BCo6Sn2 in Fm-3m was studied in r2SCAN meta-GGA (remark: metallic, and in good metals electrons carry most of the heat), where its B/G equals 2.78, its longitudinal wave velocity equals 5.13 km s⁻¹, its transverse speed of sound equals 2.53 km s⁻¹, its Debye velocity equals 2.84 km s⁻¹, its T_Debye equals 371 K and its minimum lattice contribution to the thermal conductivity equals 1.1 W/m-K.
Cl4F2K2W in C2/m was studied in HSE06 hybrid DFT, where its computed E_g equals 1.74 eV.